[GGA-PBE] KGdSeTe (space group R3m, #160), biaxially strained by +2.25% in the (0001) plane: lattice constant a = 4.494 Å, lattice constant c = 23.55 Å, density = 4.872 g/cm³, mean distance to the nearest neighbour = 3.129 Å, shortest distance from Gd to its first shell of neighbours = 2.974 Å, longest distance from Gd to its first shell of neighbours = 3.143 Å
[GGA-PBEsol] InGaAlP₃ (space group P3m1, #156): hole mass (harmonic mean over directions) = 0.246 m_e
[DFT-LDA] InAlSb₂ (space group P4̄m2, #115), P = 4 GPa (remark: without LO-TO splitting): top optical phonon = 336 cm⁻¹
[GGA-PBEsol] Sr₂MnCoO₆ (space group P4/mmm, #123), -1% uniaxial strain parallel to [110]: lattice constant a = 5.368 Å, lattice constant c = 3.737 Å, density = 5.939 g/cm³, mean distance to the nearest neighbour = 2.031 Å, shortest distance from Co to its first shell of neighbours = 1.868 Å, longest distance from Co to its first shell of neighbours = 1.929 Å
[r²SCAN] InGaNAs (space group R3m), +1% uniaxial strain along [0001]: density of states within about 0.2 eV of the Fermi level = 0.094 states/eV per atom
[GGA-PBEsol] Sc₂TiSiO₇ (space group Cm, #8), -0.5% uniaxial strain parallel to [100]: energy relative to the unstrained cell = 0.225 meV/atom, uniaxial stress, positive in tension = -1.051 GPa
[GGA-PBEsol] SnTiO₃ (space group Amm2, #38): energy of formation = -2.38 eV per atom
[HSE] Y₂CoTiO₆ (space group Fm3̄m, #225) (remark: doubtful: the run may have ended in a false, metastable or unconverged electronic or spin state): net moment = 0.09 μB per atom
[GGA-PBEsol] MgCdSn2Sb4 (space group I-4): volume = 34.3 Å³ per atom
[GGA-PBE] Mg₂LiPd (space group Fm3̄m, #225): density = 3.941 g/cm³, mean distance to the nearest neighbour = 2.809 Å, lattice constant a = 6.487 Å, mean distance from the Li site to its 8 nearest neighbours = 2.809 Å
[vdW-DF-C09] PbSi₂CGe₂ (space group P3m1, #156): density of states within about 0.2 eV of the Fermi level = 0.256 states/eV per atom
[GGA-PBEsol] TaNb2C3 (space group R32), +1.5% uniaxial strain along [0001]: density of states within about 0.2 eV of the Fermi level = 0.802 states/eV per atom, energy relative to the unstrained cell = 5.361 meV/atom, uniaxial stress, positive in tension = 10.15 GPa